Calculations on Ge2Si in I-4m2 (-1% biaxial strain in the (110) plane) with DFT-PBEsol yield a hole mass (harmonic mean over directions) of 0.115 m_e, an energy relative to the unstrained cell of 2.037 meV/atom and a mean in-plane stress, positive in tension of -1.480 GPa.

Calculations on S$_{4}$SnTl$_{2}$Zn in C2/m, no. 12 with DFT-PBE yield a hole mass (harmonic mean over directions) of 0.495 m_e.

With DFT-PBEsol, we obtain for Ba3HfTi2O9 in Pmm2 (-0.8% uniaxial strain along [010]) (remark: doubtful) a hole mass (harmonic mean over directions) of 1.221 m_e.

With DFT-PBEsol, we obtain for BaHf$_{3}$O$_{9}$Sr$_{2}$ in P$\bar{3}$m1, no. 164 (remark: doubtful) a hole mass (harmonic mean over directions) of 1.229 m_e.